Computed values

| Formula | Symmetry | System | Method | Remark | Result |
|---|---|---|---|---|---|
| Ca-doped layered hexagonal Zn0.67Mg0.33O (8.33% of cation sites, layers held flat) | - | no applied stress, one SQS realization with cell contents Zn28Mg16Ca4O48 | DFT (LDA) | not checked against measurements | lattice constant a 3.449 Å; lattice constant c 4.324 Å |
| β-Si3N4(0001) surface terminated with 6.0 NH2 and 6.0 NH per nm² | - | gain peak (mostly the free N-H stretch of hydrogen-bonded NH2 bonded to Hf and Si) in the infrared difference spectrum (after less before, reacting groups only, field normal to the surface, 20 cm-1 line width) of the step N-HfCl2(NH2)* + NH3 → N-HfCl(NH2)2* + HCl (earlier: HfCl4 binds at N-H and loses Cl as HCl, then NH3 replaces the grafted group's Cl with NH2, releasing HCl), cell area 1.5 nm² | r²SCAN+rVV10 | such values missed their lab check in r2SCAN+rVV10; the product may have lower forms | harmonic wavenumber 3465 cm-1 |
| uncoated AlN(10-10) substrate | - | ordered monolayer of the thiol C11H24OS (R-SH → RS* + H*, R = 11-hydroxyundecyl, H* on a surface anion), surface density 4.32 molecules per nm², 2 in each cell | BEEF-vdW on rev-vdW-DF2 geometries | this kind of calculation missed its lab check; such changes were mostly too negative | change in work function on coating (the step in the vacuum level, with no band bending) -0.24 eV |
| TiSi2 (titanium disilicide) | Cmcm | interstitial Pt diffusion, lattice constants a < c < b | DFT (r2SCAN) | not checked against measurements | migration barrier (along [100]) 2.72 eV; migration barrier (within the (010) plane) 2.78 eV; upper bound on the migration barrier (in all three dimensions) 3.89 eV; solution energy at the highest saddle (against bulk Pt) 3.87 eV |
| otherwise Cl-covered Ge(001)-2×1 | - | reaction F* + H* → HF(g) (recombinative desorption) at the two atoms of one dimer (Ge-F and Sn-H), 2.56 nm² cell | HSE06-D3(BJ)//r²SCAN+rVV10 | r2SCAN+rVV10 missed its lab check on barriers | activation barrier 1.67 eV; reverse barrier (from the adsorbed products) 1.20 eV |
| polar orthorhombic (Pca21) Hf0.5Zr0.5O2 with Gd on 12.5% of the cation sites and compensating vacancies on 3.12% of the O sites | - | clamped to the polar phase's (001) plane at 0% biaxial strain, in its own lowest orientation, one quasi-random Hf14Zr14Gd4O62 cell | r²SCAN+rVV10 | not checked against measurements | shortest edge of the pseudocubic cell 5.087 Å; middle edge of the pseudocubic cell 5.138 Å; longest edge of the pseudocubic cell 5.267 Å |
| diamond cubic silicon | Fd-3m | substitutional Zn atom next to a substitutional S atom, charge +1, spin 1/2, about Cs symmetry, nucleus: Si with 4 Si at 2.35 to 2.36 Å, 3.81 Å from the atom with the most spin, mean of 2 alike, the higher in isotropic coupling's size of 2 such | r²SCAN on HSE06 geometries | probably depends on the cell's size | net spin on the atom (in its Voronoi cell) 0.018 electrons |
| OH⁻-mediated scission of the Sn–O bond of Sn(OH)3–OIn(OH)2(H2O) in water (cluster model for In/Ga/Zn/Sn oxides like IGZO and ITO) | - | 1 M etchant, +3 explicit H2O, hydrolytic cleavage | PBE0-D3(BJ)/SMD//B3LYP-D4 | this method missed its lab check; the metal has fewer neighbors than in many solids, so may react far more easily than its film; the metal may hold too few waters; ωB97M-V's barriers on metals are below measured ones; forms with a further bridge, which can be much lower, were left out | Gibbs energy barrier at 25 °C (largest rise from the reactants or any minimum reached first) 40.1 kJ/mol; log10 of the Eyring rate per bond in s⁻¹ (25 °C, 1 mol/L of etchant) 5.8 |